compound; symmetry; system; functional; remark; ionization potential (IP) [eV]
MnS2O6F2; P-3; sheet, 3 layers; HISS; -; 8.68
cubic K2GeF6(1 1 1) slab; -; 14.2 Å thick; DFT-PBEsol; -; 8.22
ordered GaP0.75Sb0.25(1 0 0) slab; No. 121; 14.0 Å thick; rev-vdW-DF2; -; 4.83
CdAs2(0 0 1) slab; No. 14; 8.2 Å thick; DFT (r2SCAN); doubtful: the cells may differ in a second way, such as a distortion that only some of them made, so their differences needn't come from the stated change; 4.71
BaCuTeO6(11-20) slab; No. 149; 10.3 Å thick; DFT (r2SCAN); -; 6.94
Ag2SO3(0 0 1) slab; No. 14; 9.4 Å thick; DFT (r2SCAN); -; 6.21
ordered In0.5Al0.5Se(0 1 0) slab; No. 15; 12.1 Å thick; DFT-PBEsol; -; 5.40
ordered Al0.8Ga0.2P0.6As0.4(0 1 0) slab; No. 8; 3.9 Å thick; DFT (r2SCAN); -; 6.07
Si2CGe; Fmm2; (100) surface, 3.5 Å film; DFT-PBEsol; -; 4.63
ordered Ga0.2Al0.8N(1 0 0) slab; No. 82; 3.5 Å thick; hybrid DFT (HSE06); -; 6.14
Ga3Al2N3P2(11-20) slab; No. 160; 5.1 Å thick; EV93; -; 4.80
InGeS3; No. 162; sheet, 1 layer thick; DFT (LDA); -; 6.39
GeSi2(1 1 0) slab; No. 141; 5.5 Å thick hydrogen-passivated film; DFT-PBEsol; doubtful: the cells may differ in a second way, such as a distortion that only some of them made, so their differences needn't come from the stated change; 5.27
ZnAlAsS(11-20) slab; No. 160; 7.8 Å thick; DFT-PBEsol; -; 5.70
ordered PtS0.75Se1.25; -; sheet; GAM; doubtful; 5.67
Ba2PI; R-3m; (11-20) surface, 4.7 Å film; DFT (r2SCAN); -; 3.14